DFT results

When C₈GeSi₇ [R3m] is calculated with GFN1-xTB (tight binding), the harmonic mean of the directional hole effective masses is 1.002 mₑ.

When Au₂Mn [I4/mmm] (P = 10 GPa) is calculated with CHGNet 0.3.0 (machine-learned potential), the atomic volume is 16 Å³/atom.

When Ga₃InS₄ [P3m1] is calculated with r2SCAN+D3(BJ), the theoretical VBM–CBM gap is 1.8 eV.

When ThCr2Si2-type As₂LaPd₂ (+2% isotropic strain within the (001) plane) is calculated with DFT (LDA), the atomic volume is 19 Å³/atom.

When NbO₅Ta [P2₁/m] is calculated with DFT-PBEsol, the electron effective mass is 0.56 mₑ.

We ran DFT-PBE on Sr2TiVO6 [P4/mmm] and found that its DOS near EF (about ±0.2 eV) is 0.247 states/eV per atom, its spin polarisation in the vicinity of the Fermi level is 72.90 % and its largest atomic spin magnetic moment is 0.818 μ_B.

When Ga5As4Sb [Cm] (+3% uniaxial strain along [010]) is calculated with HSE06@PBE (remark: doubtful: a single step from semilocal orbitals may not be sound here), the theoretical VBM–CBM gap is 0.6 eV.

We ran DFT-PBEsol on Na₂NbO₆Ta [Fm-3m] (ε_[110] = +1%, uniaxial) and found that its E(ε) − E(0) is 0.826 meV/atom and its uniaxial stress (+ tensile, − compressive) is 2.368 GPa.

When HAlO2 [Pnnm] is calculated with PBE+D3(BJ), the ΔE (vs. Pnma phase) is 27.40 meV/atom.

When FePd [R-3m] is calculated with MEAM (force field), the lowest zone-center optical phonon frequency (negative if imaginary) is 90.83 1/cm.

When MoN₂Ti [P-6m2] is calculated with DFT-PBEsol, the E_form is -1.2 eV/atom.

We ran PET-OMAD-S+D3(BJ) (machine-learned potential) on Mg₃SeTe₂ [P3m1] (remark: without LO-TO splitting) and found that its highest Γ-point phonon frequency is 311 1/cm.